Calculated properties

orthorhombic VNbTaN3 (#38), C substitutional on N (next to 2 Ta and 4 V), x_C = 16.7%
functional: DFT (PBE)
remark: doubtful
density of states within about 0.4 eV of the Fermi level: 0.327 states/eV per atom

monoclinic Si6C5Ge (#8), neutral Si antisite on the C site (site 5 of 5), 24-atom supercell
functional: DFT (PBE)
density of states within about 0.4 eV of the Fermi level: 0.090 states/eV per atom

hexagonal WN (#194), neutral W-site vacancy, 36-atom supercell
functional: DFT (PBEsol)
density of states within about 0.4 eV of the Fermi level: 0.413 states/eV per atom

monoclinic NiIrRuPdSi8 (#10)
functional: DFT-LDA
density of states within about 0.4 eV of the Fermi level: 0.289 states/eV per atom

HfTiB4 (Immm)
functional: DFT (PBEsol)
density of states within about 0.4 eV of the Fermi level: 0.119 states/eV per atom

orthorhombic ordered TaAs0.5P0.5 (#44), Hf substitutional on Ta (next to 2 As and 4 P), x_Hf = 10%
functional: r2SCAN meta-GGA
density of states within about 0.4 eV of the Fermi level: 0.234 states/eV per atom

1T-TiSe2
functional: DFT-LDA
density of states within about 0.4 eV of the Fermi level: 0.346 states/eV per atom

tetragonal RuTiSr2O6 (#123), H substitutional on O (next to 2 Ru), 1 of 24 replaced
functional: DFT (PBEsol)
density of states within about 0.4 eV of the Fermi level: 0.415 states/eV per atom

tetragonal Mo2Ta2CN (#119), Sb substitutional on Mo, 1 of 10 replaced
functional: DFT (PBEsol)
density of states within about 0.4 eV of the Fermi level: 0.487 states/eV per atom

La4BiSb (I4mm)
functional: r2SCAN meta-GGA
density of states within about 0.4 eV of the Fermi level: 1.086 states/eV per atom

trigonal ordered HgGaSe1.5Te0.5 (#156), Cd substitutional on Hg (1-fold site), x_Cd = 12.5%
functional: PBE+D3(BJ)
density of states within about 0.4 eV of the Fermi level: 0.432 states/eV per atom

rhombohedral ordered InP0.5Sb0.5 (#160), As substitutional on P, 1 of 7 replaced
functional: DFT (PBE)
density of states within about 0.4 eV of the Fermi level: 0.072 states/eV per atom